Calculated properties

formula, symmetry, case, method, remark, result
Mo(110)/a-Al₂O₃/Mo(110) stack with 6.2 extra O atoms per nm², -, Al atom (bonded to 4 O at 1.77 to 1.82 Å; 2.1 Å from the defect's centre; 2.5 Å into the amorphous Al2O3 from the electrode's outer plane) at an O vacancy (3.9 Å into the amorphous Al2O3 from the electrode's outer plane) in a stack, PBEsol ΔSCF on r2SCAN geometries, "atoms' shifts narrowly missed their lab check; one small model of the interface; the stack has a lower, rebuilt form; includes a wider rearrangement of the stack; the frozen core made Al's shifts 12% off in test molecules", "Al 2p BE shift vs. the same atom without the defect 0.31 eV; initial-state part of the defect-induced Al 2p BE shift (same atom, with vs. without the defect) 0.62 eV; Al 2p chemical shift due to final-state effects, relative to the same atom in the defect-free system -0.31 eV"
aqueous [Si(C2H4NO2)(OH)3], -, "trigonal bipyramidal, singlet, ligand bound by 1 O on N and 1 carbonyl O, protonated at amide N; ligand, in any protonation state: acetohydroxamate", ωB97M-V/SMD//B3LYP-D4 with no outer waters, -, Wiberg bond order from Si to the ligand's O on N 0.59; Wiberg bond order from Si to the ligand's carbonyl O 0.38; lowest Si–hydroxide bond order (Wiberg) 0.65; maximum Si–OH Wiberg bond index 0.72
cassiterite (SnO₂), -, "vacant tin site, charge -1, spin 1/2, about C1 symmetry, nucleus: O with 1 O at 1.31 Å and 2 Sn at 2.25 to 2.26 Å, 1.31 Å from the atom with the most spin", DFT-HSE06, the state is in doubt, PAW-sphere p spin population of the atom 0.281 electrons
gaseous Ge(SiH3)4, -, name: tetrakis(silyl)germane, PBE0-D3(BJ)//ωB97X-D3(BJ), not checked against measurements, adiabatic ionisation energy 8.55 eV; electron affinity (adiabatic) 0.34 eV; anion vertical electron detachment energy (VEDE) 1.62 eV
adsorbed C₂H₄ on Si-terminated NiSi₂(111), -, -, optB88-vdW//rev-vdW-DF2, the same calculation in rev-vdW-DF2 missed its lab check on binding energies, "ΔG_ads (harmonic approximation, 200 °C, 10 Pa) 0.11 eV; ΔG_ads (harmonic approximation, 300 °C, 10 Pa) 0.36 eV; ΔG_ads (harmonic approximation, 400 °C, 10 Pa) 0.61 eV"
clean molybdenum (110) surface, -, "reaction [C6H5N]H* + MoOF4 → [C6H5N]MoOF3* + HF at a full inhibitor layer of aniline (bound by aniline → C6H6N* + ½ H2; 2.6 per nm²), cell footprint 1.54 nm², gas pressure set to 10 Pa", transition-state theory on optB88-vdW//r2SCAN+rVV10, "not checked against measurements; each molecule is taken to wait as the bound ion; its electronic state is in doubt; the adsorbed precursor is ionized, so this holds only at about one per cell; with estimated vibrations", "Arrhenius activation energy for reaction from the adsorbed state (400 °C) 1.94 eV; log k (base 10, k in s⁻¹) for the surface reaction from the adsorbed state at 400 °C -2.6"
amorphous Al2O3 with 7.2 OH per nm², -, "reaction Mo(CO)6 → Mo(CO)5* + CO at a full inhibitor layer of benzotriazole (bound by benzotriazole + OH* → C6H4N3* + H2O; 3.6 per nm²), less one molecule per cell,, 1.11 nm² cell", rev-vdW-DF2//r2SCAN+rVV10, not checked against measurements; one patch of a glass that a learned potential made; the slab has a lower form, ΔE‡ relative to the separated reactants 0.93 eV; surface reaction barrier starting from the adsorbed state 1.57 eV; energy of the adsorbed products relative to the separated reactants 0.96 eV; ΔE_rxn (separated reactants → separated products) 0.88 eV
L21 Cu₂ZrIn, -, r²SCAN geometry, HSE06 + Boltzmann transport with a constant relaxation time, the same calculation in r2SCAN missed its lab check on Hall coefficients for a constant mean free path, low-field ordinary Hall constant at 295 K (positive if hole-like) -2.19 ×10⁻¹⁰ m³/C
process H₂CS(g) + e⁻ → HCS(g) + H⁺(g) + 2e⁻, -, -, r2SCAN-D4//ωB97X-D3(BJ), not checked against measurements, thermochemical reaction threshold ΔE(0 K) 17.33 eV
"Br atom transfer from adsorbed SiBrI₃ to the Si-terminated C54-TiSi₂(111) surface, leaving SiI₃*", -, -, optB88-vdW//rev-vdW-DF2, "the same calculation in rev-vdW-DF2 missed its lab check; only an estimate, as no saddle converged", barrier height from the adsorbed reactant to the transition state 0.21 eV; transition-state energy referenced to the vapour-phase reactant -0.63 eV
aqueous oxidation of the Si-H bond of Si(BH3⁻)(SiH3)(OH)-H (a cluster model of silicon with boron) by peracetic acid, -, "3 additional explicit water molecules, 1 M etchant, single-step oxidation", B3LYP-D4/C-PCM, "this method missed its lab check; B3LYP-D4 and ωB97M-V disagree, so the saddle may be misplaced", ΔG at 25 °C from the lower to the upper of the two points defining the ωB97M-V barrier 72.8 kJ/mol
O interstitial in 1:2:1 (In:Ga:Zn) amorphous In-Ga-Zn oxide, -, "at a site where it rests at charge 0 as a peroxide ion, with O bonded to Zn at 2.08 Å, Ga at 2.17 Å, In at 2.22 Å, and O bonded to Ga at 2.12 Å, In at 2.18 Å", DFT-HSE06, "a learned potential made the glass; not checked against measurements, and a related check on crystals missed; a single hole may be bound too weakly; one site in one model; a lower form of another sort isn't counted", correlation energy U including structural relaxation -1.17 eV
"Os–Pb pair (neutral atoms, isolated)", -, energetically most favorable electronic state identified, scalar-relativistic r2SCAN, -, highest occupied one-electron energy level at an internuclear separation of 0.45 Å -3.66 eV; highest occupied one-electron energy level at an internuclear separation of 0.5 Å -2.29 eV; highest occupied one-electron energy level at an internuclear separation of 0.6 Å -5.06 eV; highest occupied one-electron energy level at an internuclear separation of 0.7 Å -5.36 eV; highest occupied one-electron energy level at an internuclear separation of 0.8 Å -5.47 eV; highest occupied one-electron energy level at an internuclear separation of 0.9 Å -5.68 eV
"W_Si in NbSi₂(101̄2) (Si termination, depth 4.1 Å)", -, -, RPBE on rescaled rev-vdW-DF2 geometries, the same calculation in rev-vdW-DF2 missed its lab check on pure metals, "substitution energy E_sub (W on the Si site, elemental solid reference states) 2.36 eV"
InGaZnO₄ in the amorphous phase, -, "In atom (with a share of the trapped electrons; neighbours O at 2.11, 2.15 and 2.18 Å; nearest metal In at 2.84 Å; 1.31 Å from the defect) at an O vacancy (charge 0; the missing O was bonded to 3 In and 1 Zn; nearest metals In at 1.3 Å, In at 2.1 Å, Zn at 2.2 Å, In at 2.9 Å and Ga at 3.0 Å)", LAK on r2SCAN geometries, "such values missed their lab check, which had only other elements; a learned potential made the glass; the sign means little, as η is near 1", ¹¹⁵In quadrupolar coupling constant C_Q 169 MHz; EFG asymmetry parameter η 0.68
gas-phase ion-pair formation e⁻ + Ti(OiPr)2 → Ti(OiPr)⁺ + OiPr⁻ + e⁻, -, -, ωB97M-V//ωB97X-D3(BJ), not checked against measurements, thermochemical reaction threshold ΔE(0 K) 9.16 eV
CoSi₂, "Fm3̄m, #225", "freestanding 0.75-nm-thick (110)-oriented thin film, 4 atomic layers thick, top surface covered by an ordered hydrogen overlayer at 5 atoms nm⁻², T = 300 K, current ∥ [11̄0]", RPBE on rescaled r2SCAN geometries, not checked against measurements, "conductance per unit width in the ballistic limit 6.44 G₀/nm; ballistic conductance per unit area 0.656 ×10¹⁵ S/m²; ballistic G/A as a fraction of the bulk value 0.837; relative conductivity σ/σ_bulk (constant-τ approximation, same τ for both) 0.463; G_bal/G_bal,clean along the same crystal direction 0.899"
dissociation of adsorbed CH₃NCCH₂ into adsorbed CH₃NCCH and H on Ru(101̄1), -, -, RPBE//rev-vdW-DF2, not checked against measurements, ΔEr (each adsorbed species calculated separately) -0.20 eV
"(Li, Zr)-codoped w-GaN with Li on 2.08% and Zr on 4.17% of cation sites", -, "fully relaxed Ga₄₅Zr₂LiN₄₈ supercell, one special quasi-random structure", DFT-HSE06, not checked against measurements, "ε11^S (static, ⊥ c) 9.64; static dielectric constant along c at fixed strain 11.01"
"freestanding HfO₂ membrane with (210) faces and 8 cation layers, derived from the antipolar orthorhombic Pbca polymorph", -, "Miller indices referred to a 10.0 × 5.2 × 5.0 Å cell, clean surface", one-shot HSE06 on r2SCAN+rVV10 orbitals and geometries, this method missed its lab check; the k-mesh can miss a band edge, "IP (bulk VBM, average of both sides) 7.15 eV"
surface reaction CC(O)CHC(C)O_ads → CHC(C)O_ads + CCO_ads on Rh(211) with an O precoverage of 5.6 × 10¹⁴ atoms/cm², -, 1.07 nm² surface supercell, r2SCAN+rVV10//rev-vdW-DF2, "the same calculation in rev-vdW-DF2 missed its lab check on clean surfaces' barriers; the layer rearranges into a higher form than its reference, and a lower one may exist; the search may have missed a lower arrangement of the layer; the slab's lower magnetic state isn't used", barrier height from the adsorbed reactant to the transition state 1.11 eV; activation energy of the reverse reaction from the separately adsorbed products 1.18 eV; ΔETS relative to the clean surface (gas-phase reference for both) 1.20 eV
amorphous SiBCN containing 8 atomic percent hydrogen (modeled as Si₂₈B₂₄N₅₄C₈H₁₀), -, "one CO molecule, at the bottleneck of one simulation cell, in a ring of 4 Si, 4 B, 2 C and 6 N atoms, centered 1.84 Å from the nearest atom of the unperturbed glass, shortest contact O–H 1.88 Å", transition-state theory on r2SCAN+rVV10, "not checked against measurements; the glass is a bond-switching model; for the intact gas, which may also react with the glass; uncertain by an order of magnitude or more; a real film may be far more permeable", decimal logarithm of the permeability P (mol m⁻¹ s⁻¹ Pa⁻¹) of that simulation cell in the dilute-gas limit at 200 °C -25.7; decimal logarithm of the permeability P (mol m⁻¹ s⁻¹ Pa⁻¹) of that simulation cell in the dilute-gas limit at 400 °C -22.7
encounter complex in the gas-phase protolytic reaction of Al(CH₃)₂Cl with N₂H₄ yielding Al(NH₂NH)(CH₃)Cl and CH₄, -, calculated as a singlet, r2SCAN-D4//ωB97X-D3(BJ), not checked against measurements, relative enthalpy ΔH at 298 K (isolated reactants taken as zero) -125.6 kJ/mol
polar orthorhombic Hf₀.₅Zr₀.₅O₂ (space group Pca2_1) with 6.25% of the cations replaced by Sc and 3.12% of the anions replaced by F, -, "unstressed, one Hf₁₅Zr₁₅Sc₂O₆₂F₂ special quasi-random structure, single-domain, long axis labelled 1, positive 3 along the polarization relative to the fluorite parent phase", DFT-PBEsol, not checked against measurements, C11 372 GPa; C22 378 GPa; C33 373 GPa; C23 127 GPa; C13 112 GPa; C12 145 GPa
TaH2(NH3)Cp2 adsorbed on N-terminated ε-TaN(10-11), -, -, optB88-vdW//rev-vdW-DF2, the same calculation in rev-vdW-DF2 missed its lab check, "E_form using solid Ta and CH₄, NH₃ and H₂ gases as references 6.62 eV"
the gas-phase dissociation HfMeCl⁻ → HfCl⁻ + CH3, -, -, ωB97M-V//ωB97X-D3(BJ), not checked against measurements, ΔE of dissociation at 0 K 3.54 eV
one Ti atom on free-standing graphene with a single C vacancy under 2% biaxial tensile strain, -, saddle-point geometry for through-sheet diffusion, r2SCAN+rVV10, -, distance from the sheet's mid-plane 0.13 Å; QTAIM charge of Ti 1.77 e; Hirshfeld magnetic moment of Ti 0.00 μ_B; total magnetization 0 μ_B; r_min(Ti–C) 1.83 Å; distortion energy of the sheet 2.29 eV
"Gd-doped layered hexagonal GaN (16.7% of cation sites, layers held flat)", -, "fully relaxed Ga₄₀Gd₈N₄₈ supercell, one special quasi-random structure", DFT (LDA), not checked against measurements, energy referenced to the wurtzite polymorph 360.8 meV per formula unit
reaction of RhCl(CO)₂ with SiHCl₃ to form Rh(SiCl₃)(CO)₂ and HCl in the gas phase, -, -, PW6B95-D3(BJ)//ωB97X-D3(BJ), not checked against measurements, molar reaction enthalpy ΔrH at T = 298 K 5.8 kJ/mol
N on O's site in amorphous In-Ga oxide (In:Ga = 2:1), -, "at an O site originally bonded to In at 2.12 Å, In at 2.15 Å, In at 2.24 Å, In at 2.26 Å", DFT-r2SCAN, "a learned potential made the glass; not checked against measurements, and a related check on crystals missed; one site in one model", (+1/−1) thermodynamic transition level above the valence band edge 1.16 eV
low quartz (SiO₂), -, "interstitial nitrogen, overall spin moment 1 μB when the defect charge is 0, 0 μB when it is -1", DD-r2SCAN, such values missed their lab check, "Eem^vert (e⁻ capture, initial q = 0) 1.75 eV; E_opt (vertical), electron photoionization to the conduction band from charge -1 6.58 eV; Eem for hole capture at q = -1 (vertical, if radiative) 4.00 eV; optical ionization energy (vertical) for hole detrapping from charge 0 8.83 eV"
the reaction C2H6* → 2 CH3* on Si/Ti-terminated Ti5Si3(0001), -, -, optB88-vdW//rev-vdW-DF2, not checked against measurements; the program warned about an electronic state, ΔEr (each adsorbed species calculated separately) -1.74 eV